gaseous MoO2Et, name: ethyldioxomolybdenum by binary-encounter-Bethe (BEB) theory on Hartree-Fock orbitals with an ωB97M-V threshold (remark: not checked against measurements; Hartree-Fock's electronic state may differ from DFT's) -> k_ion (Maxwellian electrons, k_BT = 2 eV) 2.3e-16 m³/s, k_ion (Maxwellian electrons, k_BT = 3 eV) 1.8e-15 m³/s, k_ion (Maxwellian electrons, k_BT = 5 eV) 1.3e-14 m³/s, k_ion (Maxwellian electrons, k_BT = 10 eV) 7.1e-14 m³/s